Calculations on vacancy-mediated migration of Hf in platinum dialuminide [Fm-3m] (on the Al sublattice, in a pair with one Al vacancy) with optB86b-vdW on r2SCAN geometries (remark: not checked against measurements) yield a solute–vacancy binding enthalpy at 0 K (positive when the pair is bound) of 0.18 eV.

Calculations on one F atom on free-standing monolayer h-BN with a Stone-Wales defect (the relaxed defect's two sides differ, and one is called the upper, where it lands from above) with HSE06-D3(BJ) on r2SCAN+rVV10 geometries (remark: the atom heals the defect) yield a net spin moment of 1 μ_B and a theoretical band gap at Γ for a periodic sheet of 72 atoms of 2.75 eV.

Calculations on a Si dangling bond with threefold C back-bonding near the nitrided SiO2/4H-SiC interfaces on the polar c-plane faces (0.7 Å into the 4H-SiC from interface 1, the Si face, (0001), of 4H-SiC against nitrided SiO2, total charge -1, reaction: Si-H + H in a bond of the channel → bare Si + H2) with r2SCAN + harmonic transition-state theory (remark: one path at one site in one model; only one step of a longer route, starting from an intermediate; only H's modes are counted; no tunnelling; the same calculation in HSE06 missed its lab check) yield a KIE (k_H/k_D) of the forward reaction at 125 °C of 1.7, a KIE (k_H/k_D) of the forward reaction at 400 °C of 1.5, a H/D KIE for the reverse step at 125 °C of 1.9 and a H/D KIE for the reverse step at 400 °C of 1.9.

Calculations on a Na_Zn center in indium gallium zinc oxide [R3m] (ordered model, q = -1, n_def = 1×10²⁰ cm⁻³, without phonon-carrier scattering) with PBEsol (partly with r2SCAN force constants) + T-matrix and Boltzmann transport (remark: the same calculation in r2SCAN missed its lab check on dopants that give free carriers; the defect's scattering is probably a little low; the change in the bonds probably reaches beyond the atoms calculated; the real, disordered material conducts heat much less well) yield an average phonon-defect scattering rate at 0.5 THz due to force-constant changes only of 0.018 ns⁻¹, an average phonon-defect scattering rate at 1 THz due to force-constant changes only of 0.32 ns⁻¹ and an average phonon-defect scattering rate at 1.5 THz due to force-constant changes only of 2.6 ns⁻¹.

Calculations on the reaction in water in which HO2⁻ retains its O–O bond while cleaving the Si–O bond of a Si(OH)F2-OSi(OH)3 cluster used to model SiO2 (1 M etchant, 3 more waters treated explicitly, associative channel) with r2SCAN-D4/SMD//B3LYP-D4 (remark: this method missed its lab check) yield a free energy of adduct intermediate IM3 with respect to the isolated reactants at 25 °C of -2.4 kJ/mol and a ΔG of the product complex vs. separated reactants (25 °C) of -45.6 kJ/mol.

With HSE06-D3(BJ)//r2SCAN+rVV10, we obtain for the etch step (*C)SiF3 + HF(g) → *CH + SiF4(g) (HF breaking the last Si-C back bond; once the site has reacted with 2 HF) on hydrogen-terminated 4H-SiC(0001) with one Si-H bond per top-layer Si atom (supercell cross-section 0.98 nm²) (remark: not checked against measurements; may include the relief of strain in an etched pit; on the hexagonally stacked one of this polytype's two terraces; other bonds change too) a ΔE_rxn with reactants and products at infinite separation of -2.88 eV, a reaction energy from separated reactants to adsorbed products of -3.25 eV and an energy required to desorb the volatile reaction product of 0.36 eV.

With PBEsol on HSE06 geometries, we obtain for Hf on In's site next to a vacancy of In in bixbyite In2O3 [Ia-3] (charge -1, spin 1/2, on the In site with 6 O at a mean 2.18 Å and the In site with 6 O at a mean 2.19 Å, about C1 symmetry, nucleus: O with 3 In at 2.16 to 2.30 Å, with the most spin) (remark: this charge is never the stable one) an isotropic hyperfine interaction with the oxygen-17 nucleus of -20.6 MHz, a ¹⁷O dipolar hyperfine coupling T (A∥ = a_iso + 2T) of -87.5 MHz, an oxygen-17 quadrupole coupling constant (QCC) of -8.04 MHz and a Voronoi spin population of the atom of 0.611 electrons.

Calculations on a nearest-neighbor In_Hf–C_O pair in monoclinic hafnium oxide (charge +3, on the O site with 3 Hf at 2.04 to 2.14 Å, atom: O with 1 C at 1.40 Å and 2 Hf at 2.13 to 2.18 Å, 1.4 Å from the defect) with HSE06 ΔSCF on r2SCAN geometries (remark: such values missed their lab check) yield an O 1s core-level shift relative to the same site in the perfect crystal of 2.47 eV and an O 1s core-level binding energy shift relative to the average over O sites in the perfect crystal of 2.21 eV.

Calculations on the loss of one O atom from adsorbed MoOF4 to the Mo(110) surface, leaving MoF4* and O*, at a fluorine precoverage of 10.7 atoms per nm² (cell cross-section 1.12 nm^2) with harmonic transition-state theory on optB88-vdW//rev-vdW-DF2 (remark: the same calculation in rev-vdW-DF2 missed its lab check on clean surfaces' barriers; the layer has a lower arrangement that the search missed; the layer rearranges into a higher form than its reference, and a lower one may exist; the barrier may be far too high, as the top wasn't joined to the reactant; no saddle, as the path falls straight to the products; may be too fast, as any rise to the separated fragments isn't counted) yield a base-10 logarithm of the reaction probability per incident gas molecule at 300 °C, if not blocked by the layer of 0.0.

Calculations on an As vacancy near the interface of Al2O3 on As-terminated In0.5Ga0.5As(001) (9.7 Å into the In0.5Ga0.5As from interface 1, the upper As-terminated (001) face of In0.5Ga0.5As against Al2O3, at a site bonded to 2 Ga + 2 In) with hybrid DFT (HSE06) (remark: one site in one model; this method missed its lab check) yield an isotropic In-115 hyperfine coupling constant of the atom with the largest spin density, charge state +2 of 464.8 MHz.

With DFT (PBEsol), we obtain for interfacial Zr at coincident Cu(111)/3C-SiC(-1-1-1) (C-terminated) (A = 0.72 nm² per solute, coincidence lattice of 13:9 surface meshes, azimuthal rotation 13.9°, SiC strained by -1.4% and -1.4%) (remark: the same calculation in r2SCAN missed its lab check; an idealized interface, with no sites tried inside the SiC) a Rice-Wang change in work of separation per solute atom, solute on the Cu fracture surface (negative if embrittling) of 1.71 eV.

With optB88-vdW//rev-vdW-DF2, we obtain for CH3C(O)O(ads) → CH3CO(ads) + O(ads) on the Pt(111) surface (remark: the same calculation in rev-vdW-DF2 missed its lab check) an E_a from the adsorbed reactant of 1.49 eV.

With rev-vdW-DF2, we obtain for an interstitial N atom in the subsurface layers of the Co/Si-terminated CoSi(100) slab (1.3 N atoms/nm², lowest-energy site 2.15–4.3 Å below the surface) a maximum relaxation distance of any host atom of 0.51 Å and a host-lattice strain energy of 1.53 eV.

Calculations on the reaction O-Ta(NMe2)4* + H2O → O-Ta(NMe2)3(OH)* + HNMe2 (co-reactant's ligand exchange; following O-H* + Ta(NMe2)5 → O-Ta(NMe2)4* + HNMe2; the grafted Ta is bonded to one O of the surface) on hydroxylated hexagonal La2O3(0001) at a coverage of 10.0 OH per nm² (periodic surface cell, 1.20 nm²) with transition-state theory on r2SCAN+rVV10 (remark: this method missed its lab check on barriers; a higher saddle may lie on the way; the barrier may be largely the molecule's release from another site) yield a log10[k(400 °C)/s⁻¹], starting from the adsorbed state of 7.1.

Calculations on a C_i center in ordered ZnSe0.25S0.75 [P-43m] (ordered alloy) with hybrid DFT (HSE06) (remark: a lower state may be missing; this method missed its lab check on levels) yield a photoluminescence linewidth at room temperature for recombination of a conduction-band electron with the defect in charge state +1 of 0.46 eV.

With G0W0@ωB97X-D3(BJ)//ωB97X-D3(BJ), we obtain for gaseous TiCl4(CO) (name: carbonyltetrachlorotitanium) (remark: not checked against measurements) an electron binding energy of occupied level 1, numbered downward from the highest with degenerate levels taken together of 11.7 eV, an electron binding energy of occupied level 2, numbered downward from the highest with degenerate levels taken together of 11.9 eV, an electron binding energy of occupied level 3, numbered downward from the highest with degenerate levels taken together of 12.8 eV, an electron binding energy of occupied level 4, numbered downward from the highest with degenerate levels taken together of 13.1 eV, an electron binding energy of occupied level 5, numbered downward from the highest with degenerate levels taken together of 13.4 eV and an electron binding energy of occupied level 6, numbered downward from the highest with degenerate levels taken together of 13.8 eV.

With DFT (r2SCAN), we obtain for N incorporated in place of trivalent Ge (bonded to three Ge) near the interface of the GeO2/Ge(001) stack (d_int = 0.8 Å (in Ge, from interface #1)) (remark: one site in one model; not checked against measurements) a passivation reaction energy (negative if exothermic) exchanging atoms with N2 molecules and Ge (Fermi level at mid-gap of Ge) of 0.37 eV.

Calculations on Ta–O bond cleavage in TaO(OH)2-OTaO(OH)2 (Ta2O5 cluster model) by HF2⁻ and NH4⁺ in aqueous solution (with 3 extra waters treated explicitly, 1 mol L⁻¹ preassembled etchant, metal first coordinates the incoming group) with r2SCAN-D4/SMD//B3LYP-D4 (remark: this method missed its lab check; rough, as its top isn't a saddle; the metal has fewer neighbors than in many solids, so may react far more easily than its film; the metal may hold too few waters; ωB97M-V's barriers on metals are below measured ones; forms with a further bridge, which can be much lower, were left out) yield a log10 of the Eyring rate constant per bond (s⁻¹) at 25 °C and 1 M preassociated etchant of 1.5.

With rev-vdW-DF2, we obtain for HfS2 under HfSSe (S-Hf-Se from the bottom), AbC BaC-stacked bilayer (stacking written from the bottom layer up, anion sites capitalized, lattice mismatch fully accommodated by strain) (remark: not checked against measurements; sensitive to the choice of valence shells) a total energy relative to the AbC AcB stacking of -1.35 meV per unit cell and a perpendicular distance between facing atomic planes of neighbouring layers of 3.017 Å.

Calculations on a Ga atom (with a share of the trapped electrons; neighbours O at 1.85, 1.90 and 1.92 Å; nearest metal Ga at 3.06 Å; 1.7 Å from the defect) at an O vacancy (charge 0; the missing O was bonded to 2 In and 2 Ga; nearest metals Ga at 1.7 Å, In at 2.3 Å, Ga at 2.4 Å, In at 2.5 Å and Ga at 3.5 Å) in amorphous In-Ga oxide (In:Ga = 3:1) with DFT (r2SCAN) (remark: not checked against measurements; a learned potential made the glass; the structure isn't a minimum in HSE06; it may ionize in a larger cell; with the core hole its sign may differ) yield an initial-state gallium 1s core-electron binding energy minus its mean value in the film without defects of -0.04 eV and a Ga 1s binding energy shift in the initial-state approximation, relative to the same atom without the defect of 0.08 eV.

Calculations on vacancy-mediated migration of Mn in molybdenum phosphide [P-6m2] (P sublattice, paired with V_P, rich limits at the elemental references or the onset of spontaneous vacancy formation, other compounds not considered) with PBEsol on r2SCAN geometries (remark: the same calculation in r2SCAN missed its lab check; an upper bound; diffusion in real samples may be far faster) yield a Mo-rich activation energy for diffusion via equilibrium vacancies of 3.48 eV and a P-rich activation energy for diffusion via equilibrium vacancies of 5.01 eV.

With ωB97M-V/SMD//B3LYP-D4, we obtain for Si-H cleavage by OH⁻(aq) in SiH(SiH3)F-H (cluster model for Si) (1 M etchant, 3 more waters treated explicitly, associative channel) (remark: this method missed its lab check) a G(first intermediate, adduct) − G(separated reactants) at 25 °C of -22.4 kJ/mol, a free energy of intermediate 2, with the bond cleaved and a new group on the centre, relative to the isolated reactants at 25 °C of 17.2 kJ/mol and a ΔG of the product complex vs. separated reactants (25 °C) of -94.8 kJ/mol.

With DFT (r2SCAN), we obtain for an O atom (bonded to 2 In and 2 Zn; 3.50 Å from the defect) at an O vacancy (charge +2; the missing O was bonded to 2 In and 1 Zn; nearest metals In at 2.4 Å, Zn at 2.6 Å, In at 2.8 Å, In at 3.0 Å and In at 3.1 Å) in amorphous In-Zn mixed oxide with a molar In-to-Zn ratio of 2:1 (remark: not checked against measurements; a learned potential made the glass; without the cell's charged background, about 0.2 eV higher per unit of positive charge; with the core hole its sign may differ) an initial-state oxygen 1s core-electron binding energy minus its mean value in the film without defects of -0.15 eV and an O 1s binding energy shift in the initial-state approximation, relative to the same atom without the defect of 0.21 eV.

Calculations on the Pt(111)/wz-Al0.86B0.14N(0001)/Pt(111) heterostructure under short-circuit conditions (thickness 8 cation layers, zigzag-chain ordering of the minority cation, fcc-Pt strained to the film's in-plane lattice, single domain, abrupt interfaces, P pointing from the first layer to the last) with r2SCAN+rVV10 (remark: not checked against measurements; an electrode reconstructed) yield a Bader charge averaged over the cations in cation plane 7 of 2.36 e and a Bader charge averaged over the cations in cation plane 8 of 2.33 e.